First-principles data

cubic LaRu3C in No. 221; GGA-PBE; computed band gap: 0.00 eV